Simulation summary

[rev-vdW-DF2] reaction SiH2I2* → SiH2I* + I* on Si-terminated IrSi(011) (axes b < a < c) precovered with 2.5 CH2CHCH2 per nm², 1.57 nm² surface supercell (remark: this method missed its lab check on clean surfaces' barriers; the saddle is mainly another motion than the bond's breaking): reverse reaction barrier with respect to separately adsorbed products = 2.84 eV
[r2SCAN+rVV10//rev-vdW-DF2] RhCl(CO)* → RhCl* + CO* step on a mixed Al/Rh-terminated RhAl(110) slab carrying 4.0 co-adsorbed Cl per nm², 1.01 nm² surface supercell (remark: the same calculation in rev-vdW-DF2 missed its lab check on clean surfaces' barriers; the barrier may be too high, as the path starts above the reactants' lowest state): reverse reaction barrier with respect to separately adsorbed products = 0.39 eV, difference in gas-referenced transition-state energy between the covered and clean surfaces (covered − clean) = 0.54 eV
[rev-vdW-DF2] scission of AlH(CH3)2* into AlH(CH3)* and CH3* on Al-terminated θ CuAl2 (001), precovered with 2.2 1-(dimethylamino)-2-propanolate per nm², 1.83 nm² cell, dmap: 1-dimethylamino-2-propoxide (remark: this method missed its lab check on clean surfaces' barriers; the surface itself rearranges; the layer rearranges into a higher form than its reference, and a lower one may exist): reverse reaction barrier with respect to separately adsorbed products = 1.02 eV, transition-state energy referenced to the vapour-phase reactant = -0.53 eV
[RPBE//rev-vdW-DF2] H loss from N(CH3)2* to give CH3NCH2* and H* on the Al-terminated (110) facet of Al3Ta already carrying 17.2 Al adatoms per nm², 1.4 nm² surface supercell (remark: the surface itself rearranges; the barrier may be too high, as the path starts above the reactants' lowest state; the saddle has no imaginary mode on a rigid slab): reverse reaction barrier with respect to separately adsorbed products = 0.64 eV
[optB88-vdW//rev-vdW-DF2] reaction SiH3CH3* → SiH2CH3* + H* on Si-terminated CoSi2(111) precovered with 2.7 Me-amd per nm², 1.49 nm² cell, Me-amd: N,N'-dimethylacetamidinate (remark: the same calculation in rev-vdW-DF2 missed its lab check on clean surfaces' barriers; an adsorbed state may be short-lived; the layer rearranges into a lower form than its reference; the layer has a lower arrangement that the search missed; counts from the reactant's rearranged layer; the top may be too high, as its layer is in a higher form than the reactant's): reverse reaction barrier with respect to separately adsorbed products = 1.80 eV
[r2SCAN+rVV10//rev-vdW-DF2] the reaction H2O2* → OOH* + H* on Rh(111) precovered with 9.9 CO per nm², 1.01 nm² cell (remark: the same calculation in rev-vdW-DF2 missed its lab check on clean surfaces' barriers; an adsorbed state may be short-lived; the slab's lower magnetic state isn't used): reverse reaction barrier with respect to separately adsorbed products = 0.70 eV
[RPBE//rev-vdW-DF2] splitting of surface-bound SiHCl3 into adsorbed SiHCl2 and one chlorine adatom on the silicon-terminated (110) face of Mo3Si precovered with 7.4 bromine atoms per square nanometer, 1.35 nm² surface supercell (remark: an adsorbed state may be short-lived; the barrier may be too high, as the path starts above the reactants' lowest state; the layer rearranges into a higher form than its reference, and a lower one may exist; a lower path may have been missed): reverse reaction barrier with respect to separately adsorbed products = 0.31 eV
[optB88-vdW//rev-vdW-DF2] elementary step Ru(cyclo[CH2CHCHCHCHCH])(ads) → Ru(ads) + cyclo[CH2CHCHCHCHCH](ads) on Ru(10-15) at an O precoverage of 11.8 nm⁻², 1.35 nm² surface supercell (remark: the same calculation in rev-vdW-DF2 missed its lab check on clean surfaces' barriers; the layer rearranges into a higher form than its reference, and a lower one may exist; an adsorbed state may be short-lived; the barrier may be too high, as the path starts above the reactants' lowest state; the search may have missed a lower arrangement of the layer; a lower path may have been missed; only an estimate, as no saddle converged): reverse reaction barrier with respect to separately adsorbed products = 1.48 eV
[rev-vdW-DF2] Si3H8* dissociating into SiH3SiH2SiH2* and H* on Ru/Si-terminated RuSi (CsCl type) (110) precovered with 3.1 PF3 per square nanometre, 0.97 nm² surface supercell (remark: this method missed its lab check on clean surfaces' barriers; an adsorbate has partly split; the top lies below the separated reactants or products): reverse reaction barrier with respect to separately adsorbed products = 0.31 eV
[RPBE//rev-vdW-DF2] the reaction CH3CH2I* → CH2CH2I* + H* on Ir(111) precovered with 4.8 I per nm², 1.03 nm² cell (remark: the layer rearranges into a higher form than its reference, and a lower one may exist): reverse reaction barrier with respect to separately adsorbed products = 0.84 eV, transition-state energy referenced to the vapour-phase reactant = 1.94 eV, difference in gas-referenced transition-state energy between the covered and clean surfaces (covered − clean) = 1.80 eV
[optB88-vdW//rev-vdW-DF2] N2O* → N2* + O* on acac-precovered Mo(110) (2.3 acac/nm²), 1.75 nm² cell, acac: acetylacetonate (remark: the same calculation in rev-vdW-DF2 missed its lab check on clean surfaces' barriers; the layer rearranges into a higher form than its reference, and a lower one may exist; the layer has a lower arrangement that the search missed): reverse reaction barrier with respect to separately adsorbed products = 2.70 eV
[optB88-vdW//rev-vdW-DF2] reaction SiHCl3* → SiHCl2* + Cl* on Ni-terminated δ-Ni2Si(100) (axes b < a < c) precovered with 5.7 Cl per nm², 1.05 nm² surface supercell (remark: the same calculation in rev-vdW-DF2 missed its lab check on clean surfaces' barriers; the layer rearranges into a higher form than its reference, and a lower one may exist; the barrier may be too high, as the path starts above the reactants' lowest state): reverse reaction barrier with respect to separately adsorbed products = 1.19 eV
[optB88-vdW//rev-vdW-DF2] reaction SiF* → F* + Si* on Si-terminated tetragonal WSi2(112) precovered with 12.1 O per nm², 1.24 nm² surface supercell (remark: the same calculation in rev-vdW-DF2 missed its lab check on clean surfaces' barriers; the surface itself rearranges; the layer rearranges into a higher form than its reference, and a lower one may exist; may include a further rebuilding of the surface): reverse reaction barrier with respect to separately adsorbed products = 1.20 eV, difference in gas-referenced transition-state energy between the covered and clean surfaces (covered − clean) = 0.42 eV
[optB88-vdW//rev-vdW-DF2] reaction Si2H6* → 2 SiH3* on Si-terminated PtSi(011) (axes b < a < c) precovered with 15.8 Si per nm², 1.58 nm² surface supercell (remark: the same calculation in rev-vdW-DF2 missed its lab check on clean surfaces' barriers; the surface itself rearranges; the layer rearranges into a lower form than its reference; the search may have missed a lower arrangement of the layer): reverse reaction barrier with respect to separately adsorbed products = 2.71 eV
[RPBE//rev-vdW-DF2] AlH(CH3)2* → Al(CH3)2* + H* on Al/Ir-terminated IrAl(110) with 7.8 preadsorbed CH3 per nm², 1.02 nm² surface supercell (remark: an adsorbed state may be short-lived; the surface itself rearranges; the layer rearranges into a higher form than its reference, and a lower one may exist): reverse reaction barrier with respect to separately adsorbed products = 1.48 eV
[optB88-vdW//rev-vdW-DF2] dissociation of adsorbed SiH3Cl into SiH3* and Cl* on the Co/Si-terminated (100) surface of CoSi at a Cl precoverage of 8.5 nm⁻², 1.17 nm² surface supercell (remark: the same calculation in rev-vdW-DF2 missed its lab check on clean surfaces' barriers; the surface itself rearranges; the layer rearranges into a higher form than its reference, and a lower one may exist; the saddle has no imaginary mode on a rigid slab): reverse reaction barrier with respect to separately adsorbed products = 2.09 eV
[RPBE//rev-vdW-DF2] SiH3–Cl bond-breaking step SiH3Cl* → SiH3* + Cl* on Si-terminated TaSi2(10-12) with 3.9 N(CH3)2 nm⁻² preadsorbed, 1.53 nm² surface supercell (remark: the surface itself rearranges; the layer rearranges into a higher form than its reference, and a lower one may exist): reverse reaction barrier with respect to separately adsorbed products = 1.72 eV
[RPBE//rev-vdW-DF2] decomposition of SiH2I2* to SiHI2* + H* over silicon-terminated C54 TiSi2(111) with additional preadsorbed silicon (8.8 atoms/nm²), 1.36 nm² surface supercell: reverse reaction barrier with respect to separately adsorbed products = 1.58 eV, transition-state energy referenced to the vapour-phase reactant = 1.29 eV
[r2SCAN+rVV10//rev-vdW-DF2] AlH(CH3)2* → Al(CH3)2* + H* on Al/Ni-terminated NiAl(110) with 3.2 preadsorbed CH2CHCH2 per nm², 0.94 nm² surface supercell (remark: the same calculation in rev-vdW-DF2 missed its lab check on clean surfaces' barriers; the layer rearranges into a lower form than its reference): reverse reaction barrier with respect to separately adsorbed products = 0.29 eV
[optB88-vdW//rev-vdW-DF2] the reaction Rh(cyclo[CCHCHCHCH])* → Rh* + cyclo[CCHCHCHCH]* on Si-terminated MnP-type RhSi(011) (axes b < a < c) precovered with 15.2 Si per nm², 1.58 nm² cell (remark: the same calculation in rev-vdW-DF2 missed its lab check on clean surfaces' barriers; the saddle has no imaginary mode on a rigid slab; the surface itself rearranges): reverse reaction barrier with respect to separately adsorbed products = 0.72 eV, difference in gas-referenced transition-state energy between the covered and clean surfaces (covered − clean) = -1.37 eV
[rev-vdW-DF2] reaction SiH3Cl* → SiH3* + Cl* on Si-terminated tetragonal MoSi2(112) precovered with 3.6 (Cp) per nm², 1.65 nm² surface supercell (remark: this method missed its lab check on clean surfaces' barriers; the layer rearranges into a higher form than its reference, and a lower one may exist; the barrier may be too high, as the path starts above the reactants' lowest state; the search may have missed a lower arrangement of the layer): reverse reaction barrier with respect to separately adsorbed products = 1.56 eV
[RPBE//rev-vdW-DF2] SiH4* → SiH3* + H* step on NiSi(111) with Ni/Si termination and a dmap precoverage of 1.9 nm⁻², 1.54 nm² cell, dmap: 1-dimethylamino-2-propoxide (remark: the layer rearranges into a lower form than its reference; the layer has a lower arrangement that the search missed): reverse reaction barrier with respect to separately adsorbed products = 1.47 eV